Calculated properties

## Sc₆Ag₅Sn, (001)-cut slab, about 7 Å thick ({110} on the underlying cubic axes), with Cu for the outermost Ag
DFT-r2SCAN results
remark: doubtful
density of states within about 0.2 eV of the Fermi level: 1.047 states/eV per atom